| compound | case | functional | remark | result |
|---|---|---|---|---|
| the reaction Rh(hfac)(CO)2* → Rh(hfac)(CO)* + CO* on Rh(111) precovered with 10.2 Si per nm² | 1.57 nm² cell, hfac: hexafluoroacetylacetonate | harmonic transition-state theory on RPBE//rev-vdW-DF2 | the surface itself rearranges; the barrier may be too high, as the path starts above the reactants' lowest state; may be too fast, as any rise to the separated fragments isn't counted | log10 k_fwd (s⁻¹) at 200 °C 6.6; log10 k_fwd (s⁻¹) at 300 °C 8.0; log10 k_fwd (s⁻¹) at 400 °C 9.0 |
| the reaction Ir(MeCp)(chd)* → Ir(cyclo[C(CH2)CHCHCHCH])(chd)* + H* on Ir(100) | chd: 1,3-cyclohexadiene | harmonic transition-state theory on optB88-vdW//rev-vdW-DF2 | the same calculation in rev-vdW-DF2 missed its lab check on barriers; an adsorbate's ring lies on the surface, and has nearly left its metal | log10 k_fwd (s⁻¹) at 200 °C 5.0; log10 k_fwd (s⁻¹) at 300 °C 6.3; log10 k_fwd (s⁻¹) at 400 °C 7.3; log10 of the backward rate constant in site⁻¹ s⁻¹ at 300 °C and unit coverages -6.5 |